Calculated properties

When the reaction MoO2(acac)* + H2 → MoHO2* + Hacac on β-Si3N4(0001) with 6.0 OH and 6.0 NH per nm², carrying the product of O-H* + MoO2(acac)2 → O-MoO2(acac)* + Hacac (1.50 nm² cell, gas at 10 Pa) is calculated with transition-state theory on r2SCAN+rVV10 (remark: not checked against measurements; the slab has a lower form), the 250 °C desorption rate constant of the gaseous product, as log10(k/s⁻¹) is 10.4 and the log10 of the reaction probability per surface collision at 250 °C is -15.8.

When the reaction O-H* + RuCp2 → O-Ru(C5H5)* + CpH (RuCp2 = bis(cyclopentadienyl)ruthenium) at a full inhibitor layer of bis(dimethylamino)dimethylsilane (bound by SiMe2(NMe2)2 + H* → SiC4H12N* + C2H7N; 0.7 per nm²) on methyl-functionalized amorphous SiO₂ (model of SiOCH) with 2.8 Si-CH₃/nm² and 1.4 OH/nm² (1.45 nm² cell, gas at 10 Pa) is calculated with transition-state theory on r2SCAN+rVV10 (remark: not checked against measurements; one patch of a glass that a learned potential made; the slab may have a lower form; with estimated vibrations), the 250 °C desorption rate constant of the gaseous product, as log10(k/s⁻¹) is 4.7 and the log10 of the reaction probability per surface collision at 250 °C is -24.5.